Computed values

crystal & space group & system & functional & remark & result \\
\hline
bare Ru(0001) & - & reaction CF3C2H4SH → C3H4F3S* + H* (by C-H scission), 1.01 nm² cell & r2SCAN+rVV10 & - & Bader atomic charge of the Ru atom taking part in the reaction, at the transition state 0.06 e; Bader atomic charge of the C atom taking part in the reaction, at the transition state -0.22 e; Bader atomic charge of the H atom taking part in the reaction, at the transition state 0.00 e \\
4H-silicon carbide & P6$_3$mc & H$_{\mathrm{i}}$–V$_{\mathrm{C}}$, 4H structure, charge state +1, at the carbon site coordinated by 4 silicon atoms at 1.89 Å & r2SCAN & such values missed their lab check; the frozen core may make Si's shifts 10 to 20% too large & silicon 2p initial-state core-level shift (CLS) in binding energy with respect to the pristine crystal, for the one atom with the lower value among 2 inequivalent types 1.8 Å from the center of the defect 0.76 eV; initial-state chemical shift of the silicon 2p binding energy, referenced to the perfect lattice, for the atom with the higher value of 2 distinct kinds lying 1.8 Å from the centre of the defect 1.17 eV; initial-state Si 2p core-level shift (CLS) in binding energy vs. pristine bulk, mean over 2 atoms 2.2 Å from the defect centre 0.52 eV; initial-state Si 2p core-level shift (CLS) in binding energy vs. pristine bulk, mean over 2 atoms 3.2 Å from the defect centre 0.41 eV \\
amorphous InGaZnO$_4$ & - & O atom (bonded to 3 In and 1 Zn; 3.51 Å from the defect) at an O vacancy holding two H (charge 0; as two H on metals; the missing O was bonded to 1 In and 2 Ga; nearest metals Ga at 2.0 Å, Ga at 2.0 Å, In at 2.4 Å, Zn at 2.9 Å and Zn at 3.0 Å) & r2SCAN & such values missed their lab check; a learned potential made the glass & ¹⁷O quadrupole coupling constant (C_Q) -3.04 MHz; EFG tensor asymmetry 0.52 \\
Cu (copper) & Fm$\bar{3}$m & molybdenum as a solute on the (111) face, unreconstructed vicinal (332) surface, close-packed B-type steps (triangular microfacet), terrace width 11.7 Å, one Mo atom per 7.6 Å of step length & RPBE on rescaled PBEsol geometries & not checked against measurements; relaxed with another moment than this method's & terrace-to-step segregation energy (lowest-energy site on each, positive for enrichment at steps) 0.35 eV; ΔE$_{step}$ per unit step length (Mo, terrace → step) -44 meV/Å; log₁₀ of the step/terrace Boltzmann population ratio per site at 25 °C (lowest-energy site of each, dilute limit) 5.9; log₁₀ of the step/terrace Boltzmann population ratio per site at 200 °C (lowest-energy site of each, dilute limit) 3.7; log₁₀ of the step/terrace Boltzmann population ratio per site at 400 °C (lowest-energy site of each, dilute limit) 2.6 \\
bare α-quartz SiO2(0001), closed by siloxane bridges & - & recoil ejection of O from the surface, single trajectory, topmost O bonded to 2 Si atoms of the slab and given 10.5 eV of kinetic energy along the outward normal, 1.44 nm² supercell, T = 0 K & r2SCAN molecular dynamics & - & kinetic energy of the oxygen atom's motion normal to the surface at 4.93 fs into the trajectory 8.46 eV; kinetic energy of the oxygen atom's motion normal to the surface at 10.93 fs into the trajectory 4.47 eV; kinetic energy of the oxygen atom's motion normal to the surface at 20.11 fs into the trajectory 1.47 eV; kinetic energy of the oxygen atom's motion normal to the surface at 33.93 fs into the trajectory 0.67 eV; kinetic energy of the oxygen atom's motion normal to the surface at 54.65 fs into the trajectory 0.31 eV \\
gaseous AlCl3(PMe3) & - & name: trichloro(trimethylphosphine)aluminium & B2GP-PLYP-D3(BJ)//ωB97X-D3(BJ) & not checked against measurements; the ion is at best metastable; a dipole-bound anion wouldn't show in this basis & adiabatic EA (anion relaxes to weakly associated fragments) -0.06 eV \\
orthorhombic Pca2₁ HfO$_2$ & - & ε$_{biax}$ = 0%, (111) film, monodomain, axes: 1 long, 3 along P (P = 0 in fluorite) & LDA & not checked against measurements & 33 component of the piezoelectric stress tensor e -1.47 C m⁻²; 31 component of the piezoelectric stress tensor e -1.27 C m⁻²; 32 component of the piezoelectric stress tensor e -1.36 C m⁻²; 15 component of the piezoelectric stress tensor e -0.16 C m⁻²; 24 component of the piezoelectric stress tensor e 0.71 C m⁻² \\
aqueous conversion of [Ti(C2H5O2)(OH)3] (distorted trigonal bipyramidal, singlet, ligand bound by 1 alcohol O and 1 alcohol OH, protonated at coordinated alcohol O) to [Ti(C2H5O2)(OH)3(H2O)2] (octahedral, singlet, ligand bound by 1 alcohol O, protonated at alcohol O) & - & balanced by liquid water; ligand, in any protonation state: ethylene glycol & LC-ωPBE-D3(BJ)/SMD//B3LYP-D4 with no outer waters & not checked against measurements & change in standard Gibbs free energy at 25 °C 40.3 kJ/mol \\
the gas-phase dissociative ionization e⁻ + SiH2(SiMe3) → SiH(SiMe3) + H⁺ + 2 e⁻ & - & - & ωB97M-V//ωB97X-D3(BJ) & not checked against measurements & 0 K thermochemical limit for the reaction 16.48 eV \\
MoO$_2$Cl$_2$* → MoOCl$_2$* + O* on Mo(110) precovered with 10.7 Si/nm² & - & simulation cell of 1.12 nm² in the surface plane & harmonic transition-state theory on optB88-vdW//rev-vdW-DF2 & the same calculation in rev-vdW-DF2 missed its lab check on clean surfaces' barriers; the barrier may be too high, as the path starts above the reactants' lowest state; the saddle has no imaginary mode on a rigid slab; the surface itself rearranges; may be too fast, as any rise to the separated fragments isn't counted & log10 of the reaction probability per gas-surface collision at 300 °C 0.0 \\
CH$_3$NCH$_2$* dissociation to CH$_3$NCH* + H* on Si-terminated RhSi(011), a MnP-type structure indexed with b < a < c & - & - & harmonic transition-state theory on optB88-vdW//rev-vdW-DF2 & the same calculation in rev-vdW-DF2 missed its lab check on barriers & log10 of the rate constant of the forward reaction in s⁻¹ at 200 °C 6.2; log10 of the rate constant of the forward reaction in s⁻¹ at 300 °C 7.2; log10 of the rate constant of the forward reaction in s⁻¹ at 400 °C 7.9; log10 of the reverse rate coefficient in s⁻¹ per surface site at 300 °C, for unit coverages of the reacting species 6.8; log10 of the reaction probability per gas-surface collision at 300 °C 0.0 \\
one Pt atom on suspended single-layer 1H-MoSe$_2$ with two adjacent Se2 double vacancies, each an empty column & - & as adsorbed, periodic sheet model with 77 atoms & HSE06+rVV10 on r2SCAN+rVV10 geometries & - & top filled electronic level, measured from the vacuum level on the side where the atom sits -5.63 eV; ε$_{LUMO}$ relative to E$_{vac}$ on the atom's side -4.68 eV \\
the gas-phase silylation Pt(MeCp)(CH3)3 + SiH4 → Pt(SiH3)(CH3)3 + MeCpH & - & MeCpH: 1-methylcyclopentadiene & ωB97X-D3(BJ) & - & entropy of the singlet transition state relative to the separated reactants at 298 K and 1 bar -164.5 J/(mol K); ΔZPVE from the separated reactants to the singlet TS 3.6 kJ/mol \\
Hf$_2$Ni$_2$Sn & P4/mbm & - & r2SCAN & not checked against measurements; the lattice has imaginary phonons at 295 K in one or more functionals & G/A (ballistic) across (001) 0.701 ×10¹⁵ S/m²; G/A (ballistic) across (100) 0.257 ×10¹⁵ S/m²; G/A (ballistic) across (110) 0.247 ×10¹⁵ S/m²; G/A (ballistic) across (101) 0.648 ×10¹⁵ S/m²; G/A (ballistic) across (111) 0.607 ×10¹⁵ S/m²; average Sharvin conductance per unit area over all plane orientations 0.440 ×10¹⁵ S/m² \\
interstitial O$_2$ in a-InGaZnO with In:Ga:Zn = 5:1:6 & - & at a site beside a void where it rests at charge 0 as a triplet O2 molecule, with O bonded to In at 2.64 Å, and O bonded to Zn at 2.29 Å, Zn at 2.38 Å & HSE06 & a learned potential made the glass; not checked against measurements, and a related check on crystals missed; one site in one model; includes a lasting rearrangement of the glass & (0/2-) level's depth below the conduction band minimum 0.74 eV; (0/-) level's depth below the conduction band minimum 0.66 eV; (-/2-) level's depth below the conduction band minimum 0.83 eV \\
*CH$_3$CH$_2$I → *C$_2$H$_5$ + *I over Co(0001) & - & - & harmonic transition-state theory on RPBE//rev-vdW-DF2 & the barrier may be too low, as DFT didn't follow the whole path & log10 of the rate constant of the forward reaction in s⁻¹ at 200 °C 11.1; log10 of the rate constant of the forward reaction in s⁻¹ at 300 °C 11.5; log10 of the rate constant of the forward reaction in s⁻¹ at 400 °C 11.8; log10 of the reverse rate coefficient in s⁻¹ per surface site at 300 °C, for unit coverages of the reacting species 4.0; log10 of the reaction probability per gas-surface collision at 300 °C -3.8 \\
reaction Ti(N(CH3)2)4* + H* → Ti(N(CH3)2)3* + HN(CH3)2* on Si-terminated C49-TiSi2(021) (axes a < c < b) & - & - & optB88-vdW//rev-vdW-DF2 & this method puts whole depositions too far uphill & reaction energy at infinite separation of the adsorbed species -0.57 eV \\
electron-attachment-induced cleavage of vapor-phase SnFBr$_2$ into neutral SnFBr and the atomic bromine anion & - & - & r2SCAN-D4//ωB97X-D3(BJ) & not checked against measurements & 0 K thermochemical limit for the reaction -1.82 eV \\
Ir (iridium) & Fm$\bar{3}$m & [111] tensile deformation with full transverse and shear relaxation & r2SCAN & past the first instability in r2SCAN & ρv² of the slowest elastic wave at 10% elongation 84.3 GPa; ρv² of the slowest elastic wave at 15% elongation 15.3 GPa \\
gas-phase dissociation Ni(NMe2)⁺ → Ni⁺ + NMe2 & - & - & ωB97M-V//ωB97X-D3(BJ) & not checked against measurements; the double hybrid and the other functionals disagree & dissociation energy D_0 3.04 eV \\
EtSH adsorbed on fluorinated bixbyite In2O3(111), with 3.4 bridging F per nm² & - & not dissociated, surface concentration 0.56E14 cm-2 & r2SCAN+rVV10 & - & shortest S(adsorbate)-In(surface) bond length 2.69 angstrom; minimum H-bond length, adsorbate S-H···F (H···acceptor distance) 1.78 angstrom; largest change in S-H bond length on adsorption 0.023 angstrom; largest change in S-C bond length on adsorption 0.013 angstrom \\
RuSi (ruthenium monosilicide) & Pm$\bar{3}$m & C$_{\mathrm{i}}$ center, most stable position, C coordination: 2 Si + 4 Ru, C precursor: CH$_4$, by-product: H$_2$ & r2SCAN & not checked against measurements & solution energy without ZPE correction 4.88 eV; heat of solution with zero-point correction 4.34 eV \\
clean W(110) & - & bis(ethylcyclopentadienyl)ruthenium adsorbed on a full inhibitor layer of pyridine (bound by pyridine → C5H4N* + ½ H2; 4.7 per nm²), lateral cell area: 1.48 nm² & transition-state theory on rev-vdW-DF2//r2SCAN+rVV10 & not checked against measurements; with estimated vibrations & decadic logarithm of the molecular desorption rate constant in s⁻¹ at 150 °C 11.8 \\
Σ37 (750)[001] symmetric tilt grain boundary in fcc Rh & - & - & PBEsol + Landauer transport & the same calculation in r2SCAN missed its lab check & area-normalized resistance 0.243 fΩ m²; mean electron reflectivity 36.1 %; specific Landauer conductance (per unit area) 1.486 ×10¹⁵ S/m² \\
amorphous Si$_{36}$N$_{22}$C$_{28}$H$_{54}$ (SiCN:H, [H] = 39 at.%) & - & one NH3 molecule, bottleneck site of one cell, centred 1.84 Å from the nearest atom of the original gas-free glass, encircled by 13 Si, 10 C and 3 N ring atoms, nearest contact hydrogen to hydrogen at 2.01 Å & transition-state theory on r2SCAN+rVV10 & not checked against measurements; the glass is a bond-switching model; uncertain by an order of magnitude or more; a real film may be far more permeable & log10 P at 200 °C for that cell (dilute-gas permeability P in mol/(m·s·Pa)) -19.9; log10 P at 400 °C for that cell (dilute-gas permeability P in mol/(m·s·Pa)) -18.3 \\
dissociative ionization of gas-phase CuHCl by electron impact to give CuH⁺ + Cl + 2e⁻ & - & - & ωB97M-V//ωB97X-D3(BJ) & not checked against measurements & 0 K thermochemical limit for the reaction 11.88 eV \\
Pca2₁ Hf$_{0.75}$Zr$_{0.25}$O$_2$ with 6.25% Sr on cation sites, compensated by vacancies on 3.12% of O sites & - & zero stress, one Hf$_{23}$Zr$_7$Sr$_2$O$_{62}$ special quasirandom structure (SQS) & r2SCAN & not checked against measurements & unit-cell parameter a 5.282 angstrom; b 5.045 angstrom; c-axis lattice constant 5.118 angstrom \\
zincblende aluminum antimonide & - & As$_{\mathrm{Sb}}$ center, electrically neutral & r2SCAN + T-matrix and Boltzmann transport & this method missed its lab check & κ$_{ph}$ (T = 300 K, n$_{def}$ = 1 × 10¹⁷ cm⁻³) 62.7 W/m-K; phononic thermal conductivity at room temperature with 1 × 10¹⁸ defects per cubic centimeter 62.0 W/m-K; k$_L$ (300 K, defect conc. 1e19 cm⁻³) 56.4 W/m-K; lattice heat conductivity for 1 × 10²⁰ defects per cubic centimetre at room temperature 38.6 W/m-K; κ$_{ph}$ (T = 300 K, n$_{def}$ = 1 × 10²¹ cm⁻³) 18.4 W/m-K \\
near-interface N dangling-bond defect (N bonded to two Si) with additional H in Si$_3$N$_4$/Si(001) & - & d$_{int}$ = 0.6 Å (in a-Si$_3$N$_4$, from interface #2) & r2SCAN & one site in one model; shallow levels aren't counted; a lower structure may be missing & Fermi-level-independent charge state within the band gap of Si 0.00 e \\
amorphous In-Ga oxide (In:Ga = 1:2) & - & O atom (bonded to 2 In and 2 Ga; 3.55 Å from the defect) at an O vacancy (charge 0; the missing O was bonded to 1 In and 2 Ga; nearest metals Ga at 1.4 Å, Ga at 2.0 Å, In at 2.1 Å, Ga at 3.4 Å and Ga at 3.4 Å) & r2SCAN & not checked against measurements; a learned potential made the glass; with the core hole its sign may differ & initial-state O 1s core-level binding energy shift relative to the O average in the defect-free film 0.28 eV; change in the atom's initial-state O 1s binding energy on introducing the defect -0.12 eV \\
F(ads) on Al-terminated gamma-TiAl(110) & - & - & r2SCAN+rVV10//rev-vdW-DF2 & the same calculation in rev-vdW-DF2 missed its lab check; the slab's lower magnetic state isn't used & ΔE$_{ads}$ (negative for stable adsorption) -5.18 eV; ΔE$_{form}$ (ref. HF(g) and H$_2$(g)) -1.51 eV \\
NiAl(110) (clean surface) & - & O atom (in CO; bonded to C) of reacted COS (split into CO (on Ni) and S (on Al and Ni)), surface coverage 1.08 nm⁻² & r2SCAN+rVV10 & other products may be lower & bonded O–C distance 1.15 angstrom; height along the surface normal, measured from the adsorbate-free slab's topmost heavy atom 2.9 angstrom \\